{"formula": "CaC2", "sg": "I4/mmm", "xc": "DD-r2SCANH", "calculated bandgap [eV]": 3.70}
{"formula": "ordered MnSe0.5S0.5", "sg": "P-6m2", "xc": "r2SCAN meta-GGA", "calculated bandgap [eV]": 1.08}
{"formula": "Ba2Cu2ThSe5", "sg": "C2/m", "xc": "DD-r2SCANH with spin-orbit coupling", "calculated bandgap [eV]": 1.68}
{"formula": "KLa2CuS4", "sg": "C2/m", "xc": "r2SCAN meta-GGA", "calculated bandgap [eV]": 0.23}
{"formula": "KCuCo2Se3", "sg": "Fmmm", "xc": "r2SCAN meta-GGA", "calculated bandgap [eV]": 0.29}
{"formula": "cubic CsSnBr3", "sg": "Pm-3m", "xc": "HSEsol", "calculated bandgap [eV]": 0.62}
{"formula": "CsTeO2F", "sg": "Cm", "xc": "r2SCANh", "calculated bandgap [eV]": 3.44}
{"formula": "Ti3VFe2P3", "sg": "Amm2", "xc": "GGA-PBE", "calculated bandgap [eV]": 0.00}
{"formula": "OsTeSe", "sg": "P213", "xc": "r2SCAN meta-GGA", "calculated bandgap [eV]": 0.18}
{"formula": "MgGaAlO4", "sg": "Imma", "xc": "HSE06 hybrid DFT", "calculated bandgap [eV]": 5.29}
{"formula": "RbKGeF6", "sg": "P63mc", "xc": "HSEsol", "calculated bandgap [eV]": 8.84}
{"formula": "LiThAgP2", "sg": "P3m1", "xc": "r2SCAN+rVV10", "calculated bandgap [eV]": 1.18}
{"formula": "BaCu2F8", "sg": "I422", "xc": "HSE06 hybrid DFT", "calculated bandgap [eV]": 4.07}
{"formula": "BeP2O6", "sg": "Fdd2", "xc": "DD-r2SCANH", "calculated bandgap [eV]": 11.40}
{"formula": "SmAgSe2", "sg": "R-3m", "xc": "r2SCAN+rVV10", "remark": "4f levels left out", "calculated bandgap [eV]": 1.81}
{"formula": "BOF", "sg": "Pmn21", "xc": "r2SCAN+D4", "calculated bandgap [eV]": 9.83}